## InGaZnO4 (P2/m), S on O's site, with its cations ordered, on the O site with 2 Ga + 2 Zn neighbours at a mean 2.03 Å, net spin 0 μB at charge +2 and 1 μB at charge +1, in a metastable form at charge +2
HISS results
remark: one charge is never the lowest (negative U); a lower electronic state was found; one vibration describes it poorly; from an extrapolated curve; such barriers missed their lab check, and real ones can be far lower
electron capture barrier E_b (classical, CCD, initial charge state q = +2): 0.17 eV
electron capture barrier from Marcus theory (initial charge state +2): 0.02 eV
hole capture barrier from Marcus theory (initial charge state +1): 0.17 eV

## m-HfO2, copper interstitial defect (Cu_{i}), total magnetization (μB): 1 for q = +2, 0 for q = +1
r²SCAN results
remark: one vibration describes it poorly; such barriers missed their lab check, and real ones can be far lower
electron capture barrier E_b (classical, CCD, initial charge state q = +2): 1.64 eV
electron capture barrier from Marcus theory (initial charge state +2): 0.30 eV

## beta-Ga2O3, substitutional carbon on the oxygen site (C_{O}), O site in a shell of 3 Ga, mean radius 1.91 Å, charge states +2 and +1 with net moments of 0 μB and 1 μB respectively, the +1 state being metastable
HISS results
remark: one charge is never the lowest (negative U); the host also self-traps holes; such barriers missed their lab check, and real ones can be far lower
classical hole capture barrier at charge +1 from the configuration coordinate diagram: 0.68 eV
hole capture barrier from Marcus theory (initial charge state +1): 0.70 eV

## corundum (Al2O3), rhodium interstitial defect (Rh_{i}), total magnetization (μB): 1 for q = +2, 2 for q = +1
HISS results
remark: the carrier changes its orbital on the way; from an extrapolated curve; such barriers missed their lab check, and real ones can be far lower
classical hole capture barrier at charge +1 from the configuration coordinate diagram: 1.23 eV

## α-quartz SiO2 (P3221), B on Si's site next to interstitial H, net spin 1 μB at charge -1 and 0 μB at charge -2
r²SCAN results
remark: one charge is never the lowest (negative U); it has rearranged away from the named sites; the pair isn't bound at some charges; one vibration describes it poorly; such barriers missed their lab check, and real ones can be far lower
electron capture barrier E_b (classical, CCD, initial charge state q = -1): 0.14 eV
electron capture barrier from Marcus theory (initial charge state -1): 0.04 eV
hole capture barrier from Marcus theory (initial charge state -2): 0.44 eV

## diamond cubic Si (Fd-3m), Au on Si's site next to In on Si's site, net spin 1 μB at charge -1 and 0 μB at charge -2
HISS results
remark: from an extrapolated curve; such barriers missed their lab check, and real ones can be far lower
classical hole capture barrier at charge -2 from the configuration coordinate diagram: 2.37 eV

## β-Si3N4 (P6_3/m), substitutional sulfur on the nitrogen site (S_{N}), at the N site with 3 Si neighbors (average distance 1.73 Å), spin moment 1 μB in the 0 charge state and 0 μB in the -1 charge state
DD-r2SCAN results
remark: one charge is never the lowest (negative U); such barriers missed their lab check, and real ones can be far lower
electron capture barrier E_b (classical, CCD, initial charge state q = 0): 0.24 eV
electron capture barrier from Marcus theory (initial charge state 0): 0.25 eV
hole capture barrier from Marcus theory (initial charge state -1): 1.67 eV

## 4H-SiC, substitutional manganese on the silicon site (Mn_{Si}), hexagonal Si site, spin moment 2 μB in charge state +1 and 3 μB in charge state 0
r²SCAN results
remark: from an extrapolated curve; such barriers missed their lab check, and real ones can be far lower
electron capture barrier E_b (classical, CCD, initial charge state q = +1): 1.06 eV